Computed values

formula & space group & theory & remark & Wiedemann–Franz electronic thermal conductivity at 300 K [W/(m·K)] & ratio of bulk to shear moduli (K/G) & longitudinal sound velocity [km s⁻¹] & shear-wave speed c$_s$ [km s⁻¹] & mean sound velocity v$_m$ [km s⁻¹] & θ$_{Debye}$ [K] & minimal lattice thermal conductivity (k$_{min}$) [W/(m·K)] \\
\hline
Ta$_3$TiC$_4$ & No. 221 & r2SCAN meta-GGA & metallic, and in good metals electrons carry most of the heat & 46 & 1.39 & 7.22 & 4.38 & 4.84 & 650 & 1.8 \\